amorphous HfO2 with 6.7×10¹⁴ OH/cm², reaction [C6H6N]* + Hf(MeCp)2Me2 → Me* + [C6H6N]Hf(MeCp)2Me (Hf(MeCp)2Me2 = dimethylbis(methylcyclopentadienyl)hafnium) at a full inhibitor layer of aniline (bound by aniline + OH* → C6H6N* + H2O; 4.2 per nm²), less one molecule per cell,, lateral cell area: 1.19 nm² | rev-vdW-DF2//r2SCAN+rVV10 (remark: not checked against measurements; from a constrained structure, not a true saddle; one patch of a glass that a learned potential made) | apparent barrier (transition state vs. separated reactants): 1.15 eV | ETS − EIS, with the adsorbed state as initial state (IS): 1.87 eV
VSi2 in P6_222, V_Si–H complex, H with 2 V and 1 Si neighbors | PBEsol on rescaled r2SCAN geometries (remark: not checked against measurements) | vacancy trapping energy of interstitial hydrogen neglecting zero-point energy (positive when trapping is favorable): 1.01 eV | H–vacancy binding energy (relative to interstitial H, positive for attraction, with r2SCAN ZPE correction): 1.07 eV
HCN* → CH* + N* on Cu(111) | RPBE//rev-vdW-DF2 (remark: the reactant is unbound in this method, so this means little) | activation energy from the adsorbed reactant: 2.62 eV
amorphous SiO2 with 4.1 OH per nm², carrying the product of O-H* + WF6 → O-WF5* + HF, H2 adsorbed, 1.45 nm² cell, gas at 10 Pa | transition-state theory on r2SCAN+rVV10 (remark: not checked against measurements; one patch of a glass that a learned potential made; the reference surface relaxed to a lower form; the slab has a lower form) | base-10 logarithm of the equilibrium fractional coverage of the intact adsorbate at 250 °C, without reactions: -7.7
one platinum atom on free-standing monolayer 1H-MoSe2 with oxygen in place of one selenium of the upper face, adsorption from the upper side, 81 sheet atoms per supercell | HSE06+rVV10 on r2SCAN+rVV10 geometries | HOMO level, with the atom-side vacuum level as zero: -5.66 eV | bottom empty electronic level, measured from the vacuum level on the side where the atom sits: -3.85 eV
Hf adatom on freestanding monolayer 1T-SnS2 | HSE06 hybrid DFT (remark: a charge is only barely stable) | maximum stable defect charge q_max: 2 e | lowest thermodynamically stable charge state: -2 e
elementary step HCOOH* → COOH* + H* on CH2CHCH2-covered Rh(111) with 3.0 preadsorbed CH2CHCH2 per nm², simulation cell of 1.01 nm² in the surface plane | RPBE//rev-vdW-DF2 (remark: the clean surface's value is doubtful) | difference in gas-referenced transition-state energy between the covered and clean surfaces (covered − clean): 0.38 eV
the aqueous cleavage of the Si-O bond of Si(OH)3-OAs(OH)2 (a cluster model of arsenic-doped oxide) by HF, 3 further explicit waters, etchant at 1 mol/L, associative path | r2SCAN-D4/SMD//B3LYP-D4 (remark: this method missed its lab check) | Gibbs free energy of the reactant complex relative to the separated reactants at 25 °C: 8.7 kJ mol⁻¹ | Gibbs free energy of the first transition state (Si-F bond formation) relative to the separated reactants at 25 °C: 40.7 kJ mol⁻¹ | Gibbs energy of the addition intermediate at 25 °C measured from the isolated reactants: 23.9 kJ mol⁻¹ | relative Gibbs energy of TS2 (Si-O cleavage and H transfer, 25 °C, separated reactants = 0): 29.0 kJ mol⁻¹ | Gibbs free energy change from the separated reactants to the product complex at 25 °C: -10.7 kJ mol⁻¹
C in Fd-3m, interstitial Ti | DD-RSH-CAM (remark: a lower state may be missing; not converged with the cell's size; less sure for a partly filled d or f shell; a charge may not be stable; this method missed its lab check) | (0/-) level relative to the valence band maximum: 4.15 eV | (0/-) level's depth below the conduction band minimum: 1.41 eV | (-/2-) level relative to the valence band maximum: 4.37 eV | (-/2-) level's depth below the conduction band minimum: 1.19 eV
(Y,Ti):Hf0.5Zr0.5O2, tetragonal P42/nmc, 12.5% Y plus 6.25% Ti cation-site substitution with compensating vacancies on 3.12% of O sites, zero pressure, one Hf13Zr13Y4Ti2O62 SQS | r2SCAN+rVV10 (remark: not checked against measurements; the tetragonal cell is distorted, and is tetragonal only on average) | Hill average of the bulk modulus, KH: 152 GPa | shear modulus (Voigt–Reuss–Hill average): 46 GPa
wurtzite AlN, Mg_{Al}–Va_{N} center, charge 0, atom: Al with 3 N at 1.87 to 1.89 Å, 1.9 Å from the defect | HSE06 ΔSCF on r2SCAN geometries (remark: such values missed their lab check, which had only other elements) | Al 2p core-level shift relative to the perfect crystal: 0.27 eV
bare molybdenum(110), reaction Mo(CO)6 → Mo(CO)5* + CO* at a full inhibitor layer of HCOOH (bound by HCOOH → CHO2* + ½ H2; 7.2 per nm²), supercell area 1.54 nm², p_gas = 10 Pa | transition-state theory on rev-vdW-DF2//r2SCAN+rVV10 (remark: not checked against measurements; the inhibitors move aside, over an unknown barrier; with estimated vibrations) | log k (base 10, k in s⁻¹) for the surface reaction from the adsorbed state at 250 °C: -21.5
amorphous In-Ga-Zn oxide (In:Ga:Zn = 1:2:1), In atom (neighbours O at 2.07, 2.08, 2.36, 2.39 and 2.39 Å; nearest metal Ga at 3.05 Å; 2.01 Å from the defect) at an O vacancy (charge +1; the missing O was bonded to 1 In and 2 Ga; nearest metals Ga at 1.7 Å, In at 2.0 Å, Ga at 2.4 Å, Zn at 2.7 Å and Ga at 3.6 Å) | r2SCAN meta-GGA (remark: a learned potential made the glass; this form is never the stable one in HSE06) | local s spin magnetization inside the PAW sphere: 0.041 electrons | l = 1 projected spin population in the atom's PAW augmentation sphere: 0.040 electrons | on-site d spin population (PAW sphere): 0.011 electrons
two-atom system of uncharged Sc and Os in free space, lowest-lying state found, measured from the free-atom dissociation limit | scalar-relativistic CCSD(T) (remark: not checked against measurements; lacks spin-orbit coupling, which matters here; less sure, as one determinant describes the pair poorly) | interaction energy at a separation of 2 Å: -3.204 eV
amorphous InGaZnO4 (cooled at 3 K/ps), O atom (bonded to 2 In, 1 Ga and 1 Zn at 1.85 to 2.52 Å), defect-free, quenched sample 8 | LAK on r2SCAN geometries (remark: such values missed their lab check; a learned potential made the glass) | NQCC C_Q for ¹⁷O: 3.04 MHz
H2O2 adsorbed on monolayer WSe2 (freestanding), molecular adsorption, coverage 0.66 nm⁻² | rev-vdW-DF2//r2SCAN+rVV10 (remark: not checked against measurements) | energy of adsorption, negative when adsorption is favorable: -0.19 eV
In2O3(111) (bixbyite, Ia-3, fluorinated surface, 3.4 F/nm²), ligand transfer F* + AlCl(CH3)2 → CH3* + AlFCl(CH3), which hands CH3 to a top In atom (originally bonded to 3 O and 3 F), lateral cell area of 1.78 nm² | ωB97M-V//r2SCAN+rVV10 (remark: r2SCAN+rVV10 missed its lab check on barriers; a higher saddle may lie on the way; the barrier may be largely the molecule's release from another site) | forward activation barrier starting from the adsorbed reactant: 1.74 eV | energy of the transition state relative to the isolated reactants: -0.60 eV | Ea,rev (from the adsorbed products): 2.39 eV | overall barrier including desorption (largest rise from any state to a later one): 3.02 eV
reaction Al(C2H5)2(Cp)* → Al(C2H5)2* + (Cp)* on Al-terminated RuAl(100) | RPBE//rev-vdW-DF2 | activation energy from the adsorbed reactant: 0.37 eV | apparent activation barrier, referenced to the gas-phase reactant: 0.16 eV
HfO2 (polar orthorhombic Pca2₁) doped with Ca on 3.12% of the cation sublattice and charge-balanced by vacancies on 1.56% of O sites, (111) layer strained biaxially by +1%, random alloy modelled by a single Hf31CaO63 SQS, no domain walls, long axis as 1 and polarization direction as 3, fluorite taken as the nonpolar reference | DFT-LDA (remark: not checked against measurements) | C44: 88 GPa | C55: 86 GPa | C66: 123 GPa
Heusler LuCu2In in Fm-3m, r2SCAN structure | HSE06 hybrid DFT | average Fermi velocity: 9.00 ×10⁵ m/s
gaseous ZnCl(NEt2), name: chloro(diethylamido)zinc | ωB97M-V//ωB97X-D3(BJ) | positive-ion energy change on relaxing from the neutral's geometry: -0.17 eV
β-Ga2O3 in C2/m, Si on Ga's site next to a vacancy of Ga, charge -1, spin 1/2, on the Ga site with 4 O at a mean 1.84 Å and the Ga site with 4 O at a mean 1.84 Å, about Cs symmetry, nucleus: Ga with 6 O at 1.91 to 2.05 Å, 2.05 Å from the atom with the most spin, mean of 2 alike | DD-PBE0 on HSE06 geometries (remark: this charge is never the stable one; the isotropic part lacks core polarization) | isotropic hf interaction constant a of ⁶⁹Ga: -83.1 MHz | Ga-69 dipolar hyperfine constant A_dip (A∥ = A_iso + 2A_dip): 1.33 MHz
S in place of one Al atom in the top plane of the Al(111) surface, S relaxes off the site | RPBE on rescaled rev-vdW-DF2 geometries (remark: the same calculation in rev-vdW-DF2 missed its lab check on pure metals; metastable, as the impurity lies lower away from the site) | reaction energy for substituting S for Al, consuming H2S(g) and releasing H2(g) and Al(s): -0.63 eV | segregation energy E_seg with respect to the same type of site at a depth of 4.7 Å (negative if this site is favoured): -1.49 eV
bare Mo(110) against SiOCH (modelled by methylated amorphous SiO2 with 2.8 Si-CH3 and 1.4 OH per nm²), initial uptake of MoCl5 with no inhibitor, P_prec = 10 Pa | transition-state theory on r2SCAN+rVV10 (no better than guessing on published processes) (remark: this method missed its lab check on sticking probabilities; first steps on ideal surfaces, not a film's selectivity; one patch of a glass that a learned potential made; the slab may have a lower form; this approach missed its lab check on selectivity; uptake on Mo(110) may be too high) | log10 of the ratio of the uptake rate on Mo(110) to that on SiOCH at 250 °C: 3.3 | log10 of the ratio of the uptake rate on Mo(110) to that on SiOCH at 400 °C: 3.7 | log10 of the ratio of the uptake rate on Mo(110) to that on SiOCH at 550 °C: 3.9